Compound; System; Method; Remark; Removal energy (at the easiest site found, with any ligands taken from the surface) [eV]
Br-adsorbed RuAl(110) (θ = 12.0 Br/nm², initially adsorbate-free surface); removal of one surface atom as RuBr(g), cell area 1.00 nm²; rev-vdW-DF2//r²SCAN+rVV10; "not checked against measurements; a rebuilt layer, which a real surface needn't reach; an upper bound; r2SCAN+rVV10's magnetism here may be an artefact"; 6.83